Calculated properties

ThTe2Br2 (C2/m); r2SCAN+D4; calculated EP at the smallest direct gap 0.04 eV